Computed values

| Compound | Symmetry | Case | Functional | Remark | Largest spin moment on one atom [μB] |
|---|---|---|---|---|---|
| Ti2VFe3 | P-3m1 | - | GGA-PBE | - | 0.346 |
| GaInO$_{3}$ | R32 | Hg incorporated on the Ga sublattice, 1 in 8 | GGA-PBEsol | - | 0.154 |
| trirutile Fe$_{2}$TeO$_{6}$(001) | - | 9.0 Å film | GGA-PBE | not the ground state | 3.439 |
| Fe(001) | Fm-3m | 3.4 Å film | GGA-PBEsol | doubtful | 2.593 |
| tolbachite (CuCl$_{2}$) | - | two-dimensional structure, 3 layers | LDA (VWN) | - | 0.000 |
| TiMnP$_{2}$ | P-3m1 | - | HSE | - | 3.444 |
| CrSBr | Pmmn | two-dimensional structure, 2 layers | LDA+U | - | 2.860 |
| ordered Ge$_{0.5}$Si$_{0.5}$CrTe$_{3}$ | R3 | - | vdW-DF2 | - | 3.285 |
| cubic GaAs | - | neutral As-on-Ga antisite defect, 54-atom cell | revPBE+D3 | - | 0.000 |
| Mg3S2Se | P3m1 | As substituting for S (site 2 of 2), 1 in 8 | GGA-PBE | - | 0.324 |
| thortveitite-type Mn$_{2}$P$_{2}$O$_{7}$ | - | - | GGA-PBE | - | 4.169 |
| GdFeO3-type RuSrO$_{3}$(001) | - | 11.2 Å film | r²SCAN | doubtful: differences from other cells or methods may come from unequal k-meshes, smearings or other settings | 1.053 |
| CrSiTe3 | R-3 | sheet, 1 layer | HSE | - | 3.444 |
| V$_{2}$F$_{3}$Br$_{3}$ | - | two-dimensional structure | r2SCAN+rVV10 | - | 1.645 |
| CsRbLiInCl₆ | F-43m, No. 216 | Ge-for-In substitution, 1/4 substitution | GGA-PBE | - | 0.327 |
| Co$_{2}$FeLi$_{3}$O$_{6}$ | C2/m | - | HSE | - | 4.013 |